Calculated properties

Q: What does G0W0@ωB97X-D3(BJ)//ωB97X-D3(BJ) give for gaseous MoMe (name: methylmolybdenum) (remark: not checked against measurements)?
A: The ionisation energy of occupied level 1, counted from the highest, degenerate levels grouped is 7.4 eV, the ionisation energy of occupied level 2, counted from the highest, degenerate levels grouped is 8.0 eV, the ionisation energy of occupied level 3, counted from the highest, degenerate levels grouped is 8.3 eV, the ionisation energy of occupied level 4, counted from the highest, degenerate levels grouped is 9.3 eV, the ionisation energy of occupied level 5, counted from the highest, degenerate levels grouped is 9.8 eV and the ionisation energy of occupied level 6, counted from the highest, degenerate levels grouped is 13.2 eV.

Task: estimate the G0W0@ωB97X-D3(BJ)//ωB97X-D3(BJ) result for gaseous MgH(NH2) (name: amidohydridomagnesium).
Answer: ionisation energy of occupied level 1, counted from the highest, degenerate levels grouped 8.9 eV